DFT results

We ran HSE06 (relaxed in HSE06) + transition-state theory with r²SCAN prefactors on a two-H O-vacancy complex in a-InGaZnO₄ cooled at 270×10¹² K s⁻¹ (mean over sites) (remark: a learned potential made the glass; not checked against measurements; in r2SCAN it would probably ionise first at some sites) and found that its log10 hop frequency per second over the lowest barrier taking two H bonded to metals to one H bonded to a metal plus a hydroxyl, charge 0, 100 °C is -2.4, its log10 hop frequency per second over the lowest barrier taking two H bonded to metals to one H bonded to a metal plus a hydroxyl, charge 0, 250 °C is 2.1 and its log10 hop frequency per second over the lowest barrier taking two H bonded to metals to one H bonded to a metal plus a hydroxyl, charge 0, 400 °C is 4.7.